Calculated properties

According to transition-state theory on rev-vdW-DF2//r2SCAN+rVV10, the reaction GeH4(g) + Cl* → H* + GeH3Cl(g) (exchange with a surface group; the two bonds swap partners) at a surface Si atom on Cl-terminated Si(001)-(2×1) under −1.5% in-plane strain (lateral cell area of 2.29 nm²) (remark: not checked against measurements) has a log10 of the reaction rate per free site in s⁻¹ from the gas at 1 Torr and 400 °C of -8.3, a log10 of the reaction rate per free site in s⁻¹ from the gas at 1 Torr and 600 °C of -5.7, a log10 of the reaction rate per free site in s⁻¹ from the gas at 1 Torr and 800 °C of -3.9 and a log10 of the reaction rate per free site in s⁻¹ from the gas at 1 Torr and 1000 °C of -2.7.

At the transition-state theory on HSE06-D3(BJ)//r2SCAN+rVV10 with a ωB97M-V cluster correction level, the etch step (*Ge)3GeBr + HBr(g) → (*Ge)2GeBr2 + *GeH (HBr breaking the Ge-Ge back bond) on Ge(111):Br (1 Br per top Ge) (1.25 nm² slab model) (remark: r2SCAN+rVV10 missed its lab check on barriers) shows a log10 of the reaction rate per free site in s⁻¹ from the gas phase at 1 Torr and 25 °C of -55.4, a log10 of the reaction rate per free site in s⁻¹ from the gas phase at 1 Torr and 250 °C of -30.5, a log10 of the reaction rate per free site in s⁻¹ from the gas phase at 1 Torr and 600 °C of -17.2, a log10 of the forward rate constant (s⁻¹) at 25 °C, starting from the adsorbed reactant of -49.4 and a log10 of the forward rate constant (s⁻¹) at 250 °C, starting from the adsorbed reactant of -23.5.

At the transition-state theory on RPBE//r2SCAN+rVV10 level, the etch step (*O)Si(OH)3 + H3PO4(g) → *OH + Si(OH)3(OPO(OH)2)(g) (H3PO4 breaking the last Si-O back bond; once the site has reacted with 2 H2O) on amorphous SiO2 surface bearing 4.1 OH per square nanometer (Si center with Si-O distances of 1.61, 1.61, 1.63 and 1.65 Å before reaction, 1.63 Å bond cleaved, 1.45 nm² simulation cell) (remark: r2SCAN+rVV10 missed its lab check on barriers; a higher saddle may lie on the way; one patch of a glass that a learned potential made; one site of one small amorphous model; the products lie above the transition state; the surface is metastable, as it has a lower form) shows a log10 of the reaction rate per free site in s⁻¹ from the gas phase at 1 Torr and 600 °C of -15.2, a log10 of the forward rate constant (s⁻¹) at 25 °C, starting from the adsorbed reactant of -30.8, a log10 of the forward rate constant (s⁻¹) at 250 °C, starting from the adsorbed reactant of -12.9 and a log10 of the forward rate constant (s⁻¹) at 600 °C, starting from the adsorbed reactant of -3.5.

At the transition-state theory on rev-vdW-DF2//r2SCAN+rVV10 level, the etch step (*Si)SiF3 + HF(g) → *SiH + SiF4(g) (HF breaking the last Si-Si back bond; once the site has reacted with 2 HF) on hydrogen-passivated Si0.5Ge0.5(100)-2×1 surface with a single H bonded to every dimer atom (on the Si atom starting with three Si–F bonds (1.58, 1.59, 1.59 Å) and one Si–Si bond (2.33 Å), rupture of the 2.33 Å bond, 1.22 nm² per cell) (remark: r2SCAN+rVV10 missed its lab check on barriers; one random arrangement of the alloy) shows a log10 of the reaction rate per free site in s⁻¹ from the gas phase at 1 Torr and 25 °C of -15.6, a log10 of the reaction rate per free site in s⁻¹ from the gas phase at 1 Torr and 250 °C of -7.7, a log10 of the reaction rate per free site in s⁻¹ from the gas phase at 1 Torr and 600 °C of -3.4, a log10 of the forward rate constant (s⁻¹) at 25 °C, starting from the adsorbed reactant of -9.3 and a log10 of the forward rate constant (s⁻¹) at 250 °C, starting from the adsorbed reactant of -0.1.

According to transition-state theory on HSE06-D3(BJ)//r2SCAN+rVV10, the etch step (*N)2(*NH)SiF + CHF3(g) → (*N)2SiF2 + *NH(CHF2) (CHF3 breaking the Si-N back bond (to *NH)) on β-Si3N4(0001) with 6.0 NH2 and 6.0 NH per nm² (1.50 nm² cell) (remark: r2SCAN+rVV10 missed its lab check on barriers) has a log10 of the reaction rate per free site (s⁻¹) from the gas at 1 Torr and 25 °C of -76.4, a log10 of the reaction rate per free site (s⁻¹) from the gas at 1 Torr and 250 °C of -43.4, a log10 of the reaction rate per free site (s⁻¹) from the gas at 1 Torr and 600 °C of -25.7, a base-10 logarithm of the forward rate constant in s⁻¹ at 25 °C, with the adsorbed state as the initial state of -70.2, a base-10 logarithm of the forward rate constant in s⁻¹ at 250 °C, with the adsorbed state as the initial state of -35.5 and a base-10 logarithm of the forward rate constant in s⁻¹ at 600 °C, with the adsorbed state as the initial state of -17.0.

At the transition-state theory on rev-vdW-DF2//r2SCAN+rVV10 level, the reaction SiH4(g) → SiH3* + H* (dissociative adsorption) at the two atoms of one dimer (bare Si and bare Si) on clean Si0.25Ge0.75(001)-(2×1) (lateral cell area of 2.51 nm²) (remark: r2SCAN+rVV10 missed its lab check on barriers; one random arrangement of the alloy) shows a log10 of the reaction rate per free site in s⁻¹ from the gas at 1 Torr and 300 °C of 1.9, a log10 of the reaction rate per free site in s⁻¹ from the gas at 1 Torr and 400 °C of 2.1, a log10 of the reaction rate per free site in s⁻¹ from the gas at 1 Torr and 500 °C of 2.2, a base-10 logarithm of the rate constant (s⁻¹) at 300 °C, with the adsorbed state as the initial state of 9.3, a base-10 logarithm of the rate constant (s⁻¹) at 400 °C, with the adsorbed state as the initial state of 9.7 and a base-10 logarithm of the rate constant (s⁻¹) at 500 °C, with the adsorbed state as the initial state of 9.9.

At the transition-state theory on r2SCAN+rVV10 level, the reaction GeH4(g) + H* → GeH3* + H2(g) (exchange with a surface group; the molecule's Ge atom gives one of its own H atoms to the leaving group, and takes the surface's) at a surface Si atom on H-covered Si0.75Ge0.25(001)-(2×1) under −1.0% epitaxial strain, commensurate with Si (lateral cell area of 2.36 nm²) (remark: not checked against measurements; a higher saddle may lie on the way; one random arrangement of the alloy; other bonds change too) shows a log10 of the reaction rate per free site in s⁻¹ from the gas at 1 Torr and 400 °C of -9.7, a log10 of the reaction rate per free site in s⁻¹ from the gas at 1 Torr and 600 °C of -6.3, a log10 of the reaction rate per free site in s⁻¹ from the gas at 1 Torr and 800 °C of -4.2 and a log10 of the reaction rate per free site in s⁻¹ from the gas at 1 Torr and 1000 °C of -2.7.

According to transition-state theory on RPBE//r2SCAN+rVV10, the reaction H2 → H* + H* (dissociative adsorption) on bare α-Al2O3(0001) (1.37 nm² cell) (remark: r2SCAN+rVV10 missed its lab check on barriers) has a log10 of the reaction rate per free site in s⁻¹ from the gas at 1 Torr and 100 °C of -6.8, a log10 of the reaction rate per free site in s⁻¹ from the gas at 1 Torr and 200 °C of -4.6, a log10 of the reaction rate per free site in s⁻¹ from the gas at 1 Torr and 300 °C of -3.2 and a log10 of the reaction rate per free site in s⁻¹ from the gas at 1 Torr and 400 °C of -2.2.

At the transition-state theory on HSE06-D3(BJ)//r2SCAN+rVV10 level, the reaction NH3(g) → NH2* + H* (dissociative adsorption; NH2 goes to the Si atom and H to the C atom) at an atom of a step's edge and a top atom bonded to it (bare Si and bare C) on otherwise hydrogen-covered (000-1) face of 4H-SiC with bilayer steps (lateral cell area of 2.62 nm²) (remark: r2SCAN+rVV10 missed its lab check on barriers) shows a log10 of the reaction rate per free site in s⁻¹ from the gas at 1 Torr and 1600 °C of 4.8, a base-10 logarithm of the rate constant (s⁻¹) at 1100 °C, with the adsorbed state as the initial state of 11.3, a base-10 logarithm of the rate constant (s⁻¹) at 1350 °C, with the adsorbed state as the initial state of 11.6 and a base-10 logarithm of the rate constant (s⁻¹) at 1600 °C, with the adsorbed state as the initial state of 11.8.

At the transition-state theory on rev-vdW-DF2//r2SCAN+rVV10 level, the etch step CHF3(g) → CF2 (near the surface, with no covalent bond to it) + F (on 1 Al) + H (on 1 N) (CHF3 breaking its C-F bond) on unpassivated AlN(10-10) surface (0.93 nm² slab model) (remark: not checked against measurements) shows a log10 of the reaction rate per free site in s⁻¹ from the gas phase at 1 Torr and 600 °C of 4.5, a log10 of the forward rate constant (s⁻¹) at 25 °C, starting from the adsorbed reactant of 10.0, a log10 of the forward rate constant (s⁻¹) at 250 °C, starting from the adsorbed reactant of 11.4 and a log10 of the forward rate constant (s⁻¹) at 600 °C, starting from the adsorbed reactant of 12.2.

According to transition-state theory on rev-vdW-DF2//r2SCAN+rVV10, the reaction Zn(CH3)2(g) + H* → ZnCH3* + CH4(g) (exchange with a surface group; the molecule's C atom bonds to the surface group's H atom, and the rest of the molecule stays on the surface) at a surface P atom on H-covered InP(001), 2×2 reconstructed (one H per dimer, 1.39 nm² cell) (remark: not checked against measurements) has a log10 of the reaction rate per free site in s⁻¹ from the gas at 1 Torr and 400 °C of -2.5, a log10 of the reaction rate per free site in s⁻¹ from the gas at 1 Torr and 550 °C of -1.7, a log10 of the reaction rate per free site in s⁻¹ from the gas at 1 Torr and 700 °C of -1.0, a base-10 logarithm of the rate constant (s⁻¹) at 400 °C, with the adsorbed state as the initial state of 5.1, a base-10 logarithm of the rate constant (s⁻¹) at 550 °C, with the adsorbed state as the initial state of 6.4 and a base-10 logarithm of the rate constant (s⁻¹) at 700 °C, with the adsorbed state as the initial state of 7.3.

According to transition-state theory on rev-vdW-DF2//r2SCAN+rVV10, the reaction Mo(CO)6 → Mo(CO)5* + CO* (dissociative adsorption) on bare Al(111) (1.10 nm² cell) (remark: r2SCAN+rVV10 missed its lab check on barriers) has a log10 of the reaction rate per free site in s⁻¹ from the gas at 1 Torr and 100 °C of -4.7, a log10 of the reaction rate per free site in s⁻¹ from the gas at 1 Torr and 200 °C of -3.6, a log10 of the reaction rate per free site in s⁻¹ from the gas at 1 Torr and 300 °C of -2.9, a log10 of the reaction rate per free site in s⁻¹ from the gas at 1 Torr and 400 °C of -2.3, a base-10 logarithm of the rate constant (s⁻¹) at 100 °C, with the adsorbed state as the initial state of 3.3 and a base-10 logarithm of the rate constant (s⁻¹) at 200 °C, with the adsorbed state as the initial state of 5.1.

According to transition-state theory on r2SCAN+rVV10, the ligand transfer F* + SiCl4 → Cl* + SiFCl3, which hands Cl to a top Ga atom (originally bonded to 3 F and 2 O; already with 1 Cl in place of as many F) on fluorinated β-phase Ga2O3(010) with 11.6 F per square nanometre (A = 1.37 nm² per surface cell) (remark: this method missed its lab check on barriers; a lower path may exist; the surface is metastable, as it has a lower form) has a log10 of the reaction rate per free site (s⁻¹) from the gas at 1 Torr and 150 °C of -8.0, a log10 of the reaction rate per free site (s⁻¹) from the gas at 1 Torr and 250 °C of -6.2, a log10 of the reaction rate per free site (s⁻¹) from the gas at 1 Torr and 350 °C of -5.0, a base-10 logarithm of the forward rate constant in s⁻¹ at 150 °C, with the adsorbed state as the initial state of -3.9, a base-10 logarithm of the forward rate constant in s⁻¹ at 250 °C, with the adsorbed state as the initial state of -0.8 and a base-10 logarithm of the forward rate constant in s⁻¹ at 350 °C, with the adsorbed state as the initial state of 1.4.

According to transition-state theory on rev-vdW-DF2//r2SCAN+rVV10, the etch step NF3(g) → F (on 1 Hf) + NF2 (on 1 Hf) (NF3 breaking its N-F bond) on clean (-111)-oriented slab of monoclinic HfO2 (A = 1.31 nm² per surface cell) (remark: not checked against measurements) has a log10 of the reaction rate per free site (s⁻¹) from the gas at 1 Torr and 25 °C of 3.8, a log10 of the reaction rate per free site (s⁻¹) from the gas at 1 Torr and 250 °C of 3.2, a log10 of the reaction rate per free site (s⁻¹) from the gas at 1 Torr and 600 °C of 3.1, a base-10 logarithm of the forward rate constant in s⁻¹ at 25 °C, with the adsorbed state as the initial state of 10.2, a base-10 logarithm of the forward rate constant in s⁻¹ at 250 °C, with the adsorbed state as the initial state of 11.5 and a base-10 logarithm of the forward rate constant in s⁻¹ at 600 °C, with the adsorbed state as the initial state of 12.2.

According to transition-state theory on ωB97M-V//r2SCAN+rVV10, the etch step *TiF + HF(g) → *TiF-F + H (on 1 O) (HF splitting its H-F bond; once the site has reacted with 1 HF) on clean anatase TiO2(101) (A = 1.16 nm² per surface cell) (remark: not checked against measurements) has a log10 of the reaction rate per free site (s⁻¹) from the gas at 1 Torr and 250 °C of -2.1, a log10 of the reaction rate per free site (s⁻¹) from the gas at 1 Torr and 600 °C of -0.3, a base-10 logarithm of the forward rate constant in s⁻¹ at 25 °C, with the adsorbed state as the initial state of -6.9, a base-10 logarithm of the forward rate constant in s⁻¹ at 250 °C, with the adsorbed state as the initial state of 1.7 and a base-10 logarithm of the forward rate constant in s⁻¹ at 600 °C, with the adsorbed state as the initial state of 6.3.

According to transition-state theory on RPBE//r2SCAN+rVV10, the reaction AsH3(g) + CH3* → AsH2* + CH4(g) (exchange with a surface group; the molecule's H atom bonds to the surface group's C atom, and the rest of the molecule stays on the surface) at a surface Ga atom on otherwise clean GaAs(001)-c(4×4)α (a neighbouring As bears H, the dimer is the middle one of its block, 1.28 nm² cell) (remark: not checked against measurements) has a log10 of the reaction rate per free site in s⁻¹ from the gas at 1 Torr and 400 °C of -8.6, a log10 of the reaction rate per free site in s⁻¹ from the gas at 1 Torr and 550 °C of -6.6 and a log10 of the reaction rate per free site in s⁻¹ from the gas at 1 Torr and 700 °C of -5.2.